Calculated properties

crystal & system & functional & remark & initial-state Ti 2p core-level shift (CLS) in binding energy vs. pristine bulk, mean over 3 atoms 3.0 Å from the defect centre [eV] & initial-state chemical shift of the titanium 2p binding energy for one atom 3.2 Å from the centre of the defect, referenced to the perfect lattice [eV] & initial-state Ti 2p BE shift vs. pristine bulk (one atom at 3.7 Å from the defect center, lower-valued of 2 distinct environments there) [eV] & initial-state Ti 2p core-level binding energy shift relative to the pristine crystal, averaged over 2 atoms at 3.7 Å from the defect center (higher value of 2 inequivalent site types at that distance) [eV] \\
\hline
anatase (TiO$_{2}$) & magnesium atom occupying a titanium lattice site (Mg$_\text{Ti}$), net charge 0 e & DFT (r2SCAN) & such values missed their lab check, which had only other elements; metastable, as the same atoms form a lower defect & -0.20 & -0.46 & -0.26 & -0.20 \\